Calculated properties

Calculations on GeTiO3 (Pm-3m) with DFT-PBEsol yield a formation energy per atom of -2.10 eV/atom. Calculations on hexagonal Sc2ZnGeO6 (P-6m2) with MACE-MPA-0 (machine-learned potential) yield a formation energy per atom of -2.54 eV/atom. With rev-vdW-DF2, we obtain for hexagonal ordered W0.5Mo0.5Te2 (P-6m2) a formation energy per atom of -0.15 eV/atom. Experiment gives CaWO4 (I41/a) a formation enthalpy of -1645.2 kJ/mol (scheelite, 298 K). With DFT-PBEsol, we obtain for CaWO4 (I41/a) a formation energy per atom of -2.69 eV/atom. With DFT-PBE, we obtain for TiCo2Hg (Fm-3m) a formation energy per atom of -0.01 eV/atom. Calculations on Lu3Mn3Ga2Si (P-6) with DFT-PBEsol yield a formation energy per atom of -0.37 eV/atom. With DFT (r2SCAN), we obtain for NaBiO3 (R3c) (started as Cc) a formation energy per atom of -1.23 eV/atom. With DFT-PBE, we obtain for tetragonal ordered ZnSe0.8Te0.2 (I-4m2) a formation energy per atom of -0.65 eV/atom. Calculations on orthorhombic ordered Ta0.5Nb0.5O2 (Cmmm) with DFT-PBEsol yield a formation energy per atom of -2.64 eV/atom. Calculations on CaTi2S4 (Fd-3m) with DFT (LDA) (remark: doubtful: it includes the strain energy of another functional's geometry) yield a formation energy per atom of -1.54 eV/atom. With DFT-PBEsol, we obtain for tetragonal Pd-Mn compound PdMn (P4/mmm) (remark: doubtful: the run may have ended in a false, metastable or unconverged electronic or spin state) a formation energy per atom of -0.17 eV/atom. With WC, we obtain for monoclinic Na2ZnS2 (sodium zinc sulfide) (P21/c) (remark: doubtful: it includes the strain energy of another functional's geometry) a formation energy per atom of -0.99 eV/atom.